Computed values

Calculations on WMo$_3$Te$_2$S$_2$Se$_4$ (Pm) (2 + 2 superlattice) with MACE-MPA-0+D3(BJ) (machine-learned potential) yield a Voigt–Reuss–Hill shear modulus of 32.20 GPa, a VRH Young's modulus of 80.79 GPa, a maximum zone-centre vibrational frequency of the computational cell of 411.4 cm-1 and a Poisson's ratio from the Hill-averaged bulk and shear moduli of 0.255.

With MGGAC, we obtain for MoWN2 (P-6m2) (3 + 3 superlattice) an electronic DOS in a window of about ±0.4 eV centered on the Fermi energy of 0.567 states/eV per atom.

Calculations on NiCuO$_2$ (Pmmm) (1 + 1 superlattice) with WC yield a calculated energy gap of 0.00 eV. In the lab, NiCuO2 (phase not stated) shows a band gap of 2.4 eV (sol-gel film on p-Si).

With DFT-PBEsol, we obtain for Sn$_2$Co$_2$Cu$_2$AuAg (Pmmm) (1 + 1 superlattice) an electronic DOS in a window of about ±0.4 eV centered on the Fermi energy of 0.661 states/eV per atom, a Voigt–Reuss–Hill shear modulus of 50.57 GPa, a VRH Young's modulus of 136.8 GPa, a Poisson's ratio from the Hill-averaged bulk and shear moduli of 0.353, a speed of sound (longitudinal, polycrystalline) of 4.446 km/s and a polycrystalline transverse sound velocity of 2.120 km/s.

Calculations on PdTeSe (P$\bar{3}$m1) (2 + 2 superlattice) with DFT (LDA) yield a cell volume per atom of 21.1 Å³ per atom.

Calculations on an atomically thin sheet of tantalum diselenide (TaSe$_2$) with r2SCAN+rVV10 yield an electronic DOS in a window of about ±0.2 eV centered on the Fermi energy of 0.577 states/eV per atom.

With AM05, we obtain for RuFeLa$_2$Ge$_2$ (P$\bar{4}$m2) (1 + 1 superlattice) an electronic DOS in a window of about ±0.4 eV centered on the Fermi energy of 0.839 states/eV per atom.

Calculations on MoCs$_2$I$_3$Br$_3$ (P$\bar{3}$m1) (2 + 2 superlattice) with DFT (r2SCAN) yield a calculated density of 4.599 g cm⁻³, a mean NN distance of 2.936 angstrom, a cell parameter a of 7.913 angstrom, a cell length c of 13.08 angstrom, a mean shortest distance from Br to any other atom of 2.568 angstrom and a mean shortest distance from I to any other atom of 2.768 angstrom.

Calculations on Ni$_3$Mo (P6$_3$/mmc) with hybrid DFT (HSE06) yield an electronic DOS in a window of about ±0.4 eV centered on the Fermi energy of 0.659 states/eV per atom.

Calculations on Cr2CN (P-6m2) (1 + 1 superlattice) with PET-OMat-S (machine-learned potential) yield a bulk modulus K of 312 GPa.

With WC, we obtain for AlMgZn$_2$Y$_4$ (P4/mmm) (1 + 1 superlattice) a calculated energy gap of 0.00 eV.

Calculations on PdCu3 (I4/mmm) with v2-sregTM yield an electronic DOS in a window of about ±0.4 eV centered on the Fermi energy of 0.329 states/eV per atom.